DFT results

Pt5Rh4Mn4 in I4/m was studied in DFT (r2SCAN), where its average net Bader charge per Mn atom equals 0.95 e, its average net Bader charge per Rh atom equals -0.21 e and its average net Bader charge per Pt atom equals -0.59 e.
ordered Ba0.5Sr3.5MnTi3O12 in Amm2 was studied in r2SCAN+U, where its average net Bader charge per Ba atom equals 1.56 e, its average net Bader charge per Sr atom equals 1.63 e, its average net Bader charge per Mn atom equals 2.02 e, its average net Bader charge per Ti atom equals 2.37 e and its average net Bader charge per O atom equals -1.30 e.
BiSO3F in P21/m was studied in DFT (r2SCAN), where its average net Bader charge per Bi atom equals 2.20 e, its average net Bader charge per S atom equals 2.62 e, its average net Bader charge per O atom equals -1.35 e and its average net Bader charge per F atom equals -0.77 e.
BaSeF6 in R-3m was studied in DFT (r2SCAN), where its average net Bader charge per Ba atom equals 1.79 e, its average net Bader charge per Se atom equals 2.34 e and its average net Bader charge per F atom equals -0.69 e.
Within DFT (r2SCAN), Ir2La2Ca in P4/mbm is found to have an average net Bader charge per Ca atom of 1.03 e, an average net Bader charge per La atom of 1.31 e and an average net Bader charge per Ir atom of -1.83 e.
CaZnAsO5H in P212121 was studied in DFT (r2SCAN), where its average net Bader charge per Ca atom equals 1.66 e, its average net Bader charge per Zn atom equals 1.40 e, its average net Bader charge per H atom equals 0.63 e, its average net Bader charge per As atom equals 2.79 e and its average net Bader charge per O atom equals -1.30 e.
CaNiCu2 in R-3m was studied in DFT (r2SCAN), where its average net Bader charge per Ca atom equals 1.31 e, its average net Bader charge per Ni atom equals -0.46 e and its average net Bader charge per Cu atom equals -0.43 e.
Within r2SCAN+rVV10, NbRaCsS4 in P21/m is found to have an average net Bader charge per Cs atom of 0.84 e, an average net Bader charge per Ra atom of 1.54 e, an average net Bader charge per Nb atom of 1.89 e and an average net Bader charge per S atom of -1.07 e.